Simulation summary

[derived from HSE06, and from the study of a defect (r2SCAN, against HSE06's band edges)] ordered MgSn₀.₅Ge₀.₅P₂ (I4̄, tetragonal), lithium on the magnesium site: distance of the dopant's acceptor level from the nearer band edge = 0.09 eV
[derived from HSE06 and from a hydrogen-like model (on r2SCAN's band mass)] pyrite-type GeN₂, gallium on the germanium site: distance of the dopant's acceptor level from the nearer band edge = 0.05 eV